| Formula | Symmetry | System | Method | Result | experiment |
|---|---|---|---|---|---|
| BiNiTe | Pmn21, #31 | - | Meep, on r2SCAN+rVV10 | WGP ER (λ = 193 nm) 14.1 dB; wire-grid transmittance T at λ = 193 nm 27 % | - |
| AsCl2F | Pnma, #62 | - | hybrid DFT (HSE06) | calculated energy gap 5.48 eV | - |
| Hf4ZrC4 | I4/m, #87 | - | DFT (r2SCAN) | heat of formation -0.99 eV per atom | - |
| zinc-blende beryllium selenide | - | - | r2SCAN+rVV10, averaged at 300 K | direction-averaged hole mass 0.55 m_0 | - |
| paraelectric antimony sulfoiodide | - | - | r2SCAN+D4 | heat of formation -0.37 eV per atom | SbSI (phase not stated): formation enthalpy = -25.4 kcal/mol, or -0.367 eV/atom (vapour pressure measurement) |
| FeCo2B | Pnma, #62 | - | G₀W₀@PBEsol | electron lifetime at 2 eV (G0W0 on PBEsol) 2.6 fs; electron inelastic mean free path at 2 eV (G0W0 on top of PBEsol) 0.9 nm; electron inelastic mean free path at 5 eV (G0W0 on top of PBEsol) 0.5 nm; inelastic lifetime τ of 2 eV holes from PBEsol-based G0W0 2.8 fs; PBEsol+G₀W₀ inelastic mean free path (IMFP) of 2 eV holes 0.3 nm; λ_maj/λ_min for 2 eV electrons (G0W0/PBEsol) 6.31 | - |
| Mn3SnC | Pm-3m, #221 | - | DFT (r2SCAN) | heat of formation -0.09 eV per atom | - |
| Ba3Nb2O7 | I4/mmm | - | DFT (r2SCAN) | cutoff MFP giving half of the total lattice thermal conductivity at room temperature by the BTE with the r2SCAN meta-GGA 50.5 nm; four-phonon contribution to the total scattering rate of heat-carrying phonons at room temperature (BTE, r2SCAN) 6.8 % | - |
| In2Sn5Bi2 | C2/m, #12 | - | r2SCAN+rVV10 | ratio of the two largest principal plasma energies (smaller/larger) 0.88; solar absorptivity of a planar surface 17 %; visible light transmittance of a film 200 nm thick 0.00 %; localised surface plasmon Q factor (−ε1/ε2) for 555 nm light 1.12; reflectivity at 555 nm 80 %; difference in reflectivity between polarization directions at a wavelength of 555 nm 7 points | - |
| Ba3Pd4Sb4 | C2/m, #12 | - | DFT (r2SCAN) | calculated energy gap 0.00 eV | - |
| U2NiGe2 | C2/m, #12 | - | DFT (r2SCAN) | a* minus b* in the CIE L*a*b* colour space -2.9 | - |
| LaMg4Rh2 | P42/mnm, #136 | - | Meep, on r2SCAN | WGP ER (λ = 365 nm) 23.4 dB; wire-grid transmittance T at λ = 365 nm 67 % | - |
| Ag2InGaS4 | I-4, #82 | - | hybrid DFT (HSE06) | κL along the highest-κL direction (BTE, HSE06, 300 K) 1.42 W/m-K | - |
| Ag2HgSnTe4 | I-4, #82 | (123)-oriented surface | DFT (r2SCAN) | E_surf 0.30 J/m2 | - |
| Rb2Sb4S7 | P21/c | - | r2SCAN+rVV10 | B0 22 GPa | - |
| TiCu4Ag | F-43m | - | DFT (r2SCAN) | heat of formation -0.04 eV per atom | - |